Fe5Ni4 (space group I4/mmm); r2SCAN meta-GGA; hyperbolic bandwidth 0.00 eV; C* (CIE L*C*h) 3; CIE L* 84; a* (CIE 1976 L*a*b*) 0.00; b* value 3; smallest principal value of ħω_p 6.16 eV
trigonal HfZrN (space group P3m1); r2SCAN meta-GGA; hyperbolic bandwidth 0.00 eV; C* (CIE L*C*h) 4; CIE L* 74; a* (CIE 1976 L*a*b*) 0.00; b* value 4; smallest principal value of ħω_p 3.83 eV
tetragonal Ni2Pa3B2N3 (space group I4/mmm); r2SCAN meta-GGA; hyperbolic bandwidth 0.00 eV; C* (CIE L*C*h) 8; CIE L* 74; a* (CIE 1976 L*a*b*) 2; b* value 7; smallest principal value of ħω_p 2.11 eV
orthorhombic La2In3Bi3 (space group Pmmm); r2SCAN+rVV10; hyperbolic bandwidth 0.00 eV; C* (CIE L*C*h) 4; CIE L* 84; a* (CIE 1976 L*a*b*) 2; b* value 4; smallest principal value of ħω_p 3.74 eV
rhombohedral In3Se2 (space group R-3m); r2SCAN+rVV10; hyperbolic bandwidth 0.00 eV; C* (CIE L*C*h) 6; CIE L* 76; a* (CIE 1976 L*a*b*) -5; b* value -3; smallest principal value of ħω_p 3.60 eV
orthorhombic Hf2NbMn3 (space group Amm2); r2SCAN meta-GGA; hyperbolic bandwidth 0.00 eV; C* (CIE L*C*h) 4; CIE L* 81; a* (CIE 1976 L*a*b*) 0.00; b* value 4; smallest principal value of ħω_p 1.05 eV
tetragonal SmAuGa3 (space group I4mm); r2SCAN meta-GGA; hyperbolic bandwidth 0.00 eV; C* (CIE L*C*h) 3; CIE L* 83; a* (CIE 1976 L*a*b*) -1; b* value 3; smallest principal value of ħω_p 3.81 eV
orthorhombic Mn5Al (space group Cmmm); r2SCAN meta-GGA; hyperbolic bandwidth 0.00 eV; C* (CIE L*C*h) 3; CIE L* 77; a* (CIE 1976 L*a*b*) 1; b* value 3; smallest principal value of ħω_p 3.51 eV
orthorhombic Sr2SnBi2 (space group Immm); r2SCAN+rVV10; hyperbolic bandwidth 0.60 eV; C* (CIE L*C*h) 2; CIE L* 77; a* (CIE 1976 L*a*b*) 1; b* value -2; smallest principal value of ħω_p 1.95 eV
tetragonal La2Cu2In (space group P4/mbm); r2SCAN meta-GGA; hyperbolic bandwidth 0.00 eV; C* (CIE L*C*h) 5; CIE L* 78; a* (CIE 1976 L*a*b*) -2; b* value 5; smallest principal value of ħω_p 3.05 eV
rhombohedral Sb10Se3 (space group R-3m); r2SCAN meta-GGA; hyperbolic bandwidth 0.00 eV; C* (CIE L*C*h) 1; CIE L* 84; a* (CIE 1976 L*a*b*) -1; b* value -1; flat-surface absorptance averaged over the solar spectrum 40 %
Ti2SnC MAX phase (space group P6_3/mmc); r2SCAN meta-GGA; hyperbolic bandwidth 0.00 eV; C* (CIE L*C*h) 2; CIE L* 74.6; a* (CIE 1976 L*a*b*) -2; b* value 0.0; smallest principal value of ħω_p 3.27 eV